Simulation summary

compound; space group; case; method; remark; result; experiment
Pt3Ni4Cu; I4/mmm, #139; -; rMS-RPBEl; -; net magnetic moment μ 0.48 μB/atom; -
hexagonal NbB2; -; -; PBEsol+DMFT; -; "largest lasting magnetic moment of any d shell in the paramagnetic regime 0.074 Bohr magnetons; max. d-shell μ_inst 1.678 Bohr magnetons; QP mass enhancement 1.062"; -
C4H8N2O2Te; P-1, #2; -; r2SCAN+D4; -; volume per atom 10.3 Å³/atom; -
Co3N2; I4/mmm, #139; -; r2SCAN meta-GGA; doubtful: it includes the strain energy of another functional's geometry; formation energy from the elements 0.28 eV atom⁻¹; -
Li4Zn3; P6/mmm, #191; -; r2SCAN meta-GGA; -; volume per atom 15.7 Å³/atom; -
Pb2HfO4; I4/mmm, #139; at p = 12 GPa; MACE-MPA-0 (machine-learned potential); -; volume per atom 14.7 Å³/atom; -
ordered GaSc0.5Al1.5N2P; Cm, #8; -; r2SCAN meta-GGA; -; calculated direct band gap 0.321 eV; -
V7Pd; I4/mmm; -; PET-OMAD-S (machine-learned potential); -; formation energy from the elements -0.09 eV atom⁻¹; -
IrNi3Pt6Al2; P3m1, #156; -; PET-OMat-S (machine-learned potential); -; formation energy from the elements -0.25 eV atom⁻¹; -
InAl4PAs4; R3m; -; SCAN; -; hole effective mass (harmonic mean over directions) 0.277 m_e; -
MgTiCdGa; Pmmm; -; PET-OMat-S (machine-learned potential); -; formation energy from the elements -0.18 eV atom⁻¹; -
Y3Ir2AgIn3; P-62m, #189; at p = 2 GPa; optB88-vdW; -; density of states within about 0.2 eV of the Fermi energy 0.659 states/eV per atom; -
MgZn4S3Se2; R3m; -; MACE-MPA-0 (machine-learned potential); -; "C44 22.41 GPa; polycrystalline Poisson's ratio ν (Hill average) 0.310; longitudinal sound velocity vl (polycrystalline) 4.881 km s⁻¹; transverse acoustic velocity vT in polycrystalline form 2.560 km s⁻¹; Debye temperature ΘD from the average sound velocity 303.2 K"; -
ordered MoS0.5Se1.5; Cm, #8; -; r2SCAN+rVV10; -; volume per atom 20.9 Å³/atom; -
Ag10AlCd; C2/m, #12; -; DFT (PBEsol); -; density of states within about 0.4 eV of the Fermi energy 0.278 states/eV per atom; -
Nb3VPt4Si4; Pm; -; PET-OMat-S (machine-learned potential); -; volume per atom 15.1 Å³/atom; -
Y4Ag2ZnGa; R-3m, #166; -; DFT (PBEsol); -; lowest zone-center optical phonon frequency (negative if imaginary) 55.18 cm⁻¹; -
Ni2AuAl5; P2; -; SevenNet-l3i5 (machine-learned potential); -; formation energy from the elements -0.33 eV atom⁻¹; -
Cu2CdSnS3Se; Cc, #9; -; r2SCAN meta-GGA; -; formation energy from the elements -0.43 eV atom⁻¹; -
MnPtTe; R3m; -1.5% uniaxial strain along [1-100], other dimensions held; DFT (PBEsol); -; "density of states within about 0.4 eV of the Fermi energy 0.322 states/eV per atom; largest single-site spin moment (m_max) 4.020 Bohr magnetons; strain-induced change in total energy 2.024 meV/atom; uniaxial tensile stress (negative in compression) -2.106 GPa"; -
Co6PtPd; P4/mmm; +3.6% uniaxial strain along [110]; DFT-LDA; -; net magnetic moment μ 1.41 μB/atom; -
CsCrSb2S7; C2, #5; uud spin arrangement; HSE06 hybrid DFT; doubtful: the step to a band edge, which was taken from another method's bands, may not hold here; calculated energy band gap 2.15 eV; -
HfZrMo4O16; C2; -; HSE06 hybrid DFT; -; calculated energy band gap 4.34 eV; -
Ni3Sn; Pm-3m, #221; using the Ni3Fe cell parameters; BLYP; -; "density of states within about 0.2 eV of the Fermi energy 0.528 states/eV per atom; average electron speed at the Fermi level 1.916 10⁵ m/s; largest single-site spin moment (m_max) 0.000 Bohr magnetons"; -
C7H3F2P; P21/m; -; r2SCAN+D3(BJ); -; avg. 1NN shell distance (P site) 1.547 Å; -
Zr6CrAs2; P-62m, #189; at p = 20 GPa; r2SCAN meta-GGA; -; density of states within about 0.2 eV of the Fermi energy 0.649 states/eV per atom; -
MgCd3Zn2Se6; P3m1, #156; -; DFT (PBEsol); -; formation energy from the elements -0.68 eV atom⁻¹; -
CaV2O4; Fd-3m, #227; -; r2SCAN meta-GGA; -; calculated energy band gap 0.00 eV; CaV2O4 (calcium ferrite type, Pnma): optical gap 0.07 eV (polycrystal, optical conductivity)
RuInSe4; P21/c; -; DFT-LDA; doubtful: it includes the strain energy of another functional's geometry; formation energy from the elements -0.31 eV atom⁻¹; -
KAu2P; I-42d, #122; under biaxial strain of +1.5% in the (001) plane; HSE06 hybrid DFT; doubtful; electron effective mass 0.22 m_e; -
ordered Mg0.5Zn0.5Se0.75Te0.25; P3m1, #156; -; BEEF-vdW; -; formation energy from the elements -0.87 eV atom⁻¹; -
CdBiSeS; R3m, #160; -; WC; -; density of states within about 0.2 eV of the Fermi energy 0.545 states/eV per atom; -